Computed values

Calculations on TlCoVCl6 (C2) with r2SCAN+U+rVV10 yield an average Tl Bader charge of 0.80 e, an average Co Bader charge of 1.28 e, an average V Bader charge of 1.78 e and an average Cl Bader charge of -0.64 e.
With r2SCAN, we obtain for Zr4AuC2 (Cmcm) an average Zr Bader charge of 1.63 e, an average Au Bader charge of -2.13 e and an average C Bader charge of -2.19 e.
Calculations on Lu3Ir3Ga8 (Immm) with r2SCAN yield an average Lu Bader charge of 1.67 e, an average Ir Bader charge of -1.32 e and an average Ga Bader charge of -0.13 e.
With r2SCAN, we obtain for Y2Ag3Al5 (Ibam) an average Y Bader charge of 1.67 e, an average Ag Bader charge of -2.16 e and an average Al Bader charge of 0.63 e.
With r2SCAN+rVV10, we obtain for C9H14N2O4Pt (P-1) an average N Bader charge of -1.03 e, an average H Bader charge of 0.11 e, an average Pt Bader charge of 0.78 e, an average C Bader charge of 0.51 e and an average O Bader charge of -1.20 e.
Calculations on BaLaAu2Sb2 (P63/mmc) with r2SCAN+rVV10 yield an average Ba Bader charge of 1.32 e, an average La Bader charge of 1.67 e, an average Au Bader charge of -0.96 e and an average Sb Bader charge of -0.54 e.
Calculations on AgCu3Se3 (R-3) with r2SCAN yield an average Ag Bader charge of 0.44 e, an average Cu Bader charge of 0.43 e and an average Se Bader charge of -0.58 e.
Calculations on Y4GaBi (C2/c) with r2SCAN yield an average Y Bader charge of 1.07 e, an average Ga Bader charge of -2.25 e and an average Bi Bader charge of -2.04 e.
Calculations on ZrRhPdPt (Pmmm) with r2SCAN yield an average Zr Bader charge of 1.84 e, an average Rh Bader charge of -0.49 e, an average Pd Bader charge of -0.44 e and an average Pt Bader charge of -0.90 e.
With r2SCAN, we obtain for Sc6Pd5 (Cmmm) an average Sc Bader charge of 1.54 e and an average Pd Bader charge of -1.85 e.
With r2SCAN, we obtain for Cu2Au6Al (Fmmm) an average Cu Bader charge of 0.36 e, an average Au Bader charge of -0.46 e and an average Al Bader charge of 2.03 e.
Calculations on Ba2UN3 (Cmme) with r2SCAN yield an average Ba Bader charge of 1.38 e, an average U Bader charge of 1.89 e and an average N Bader charge of -1.55 e.
Calculations on NaLiF2 (R-3m) with r2SCAN yield an average Na Bader charge of 0.88 e, an average Li Bader charge of 0.92 e and an average F Bader charge of -0.90 e.
With r2SCAN, we obtain for CrRh (C2/m) an average Cr Bader charge of 0.70 e and an average Rh Bader charge of -0.70 e.
Calculations on YbPd2As2 (I4/mmm) with r2SCAN yield an average Yb Bader charge of 1.51 e, an average Pd Bader charge of -0.34 e and an average As Bader charge of -0.42 e.
With r2SCAN, we obtain for Nb3As2 (P4/m) an average Nb Bader charge of 0.89 e and an average As Bader charge of -1.34 e.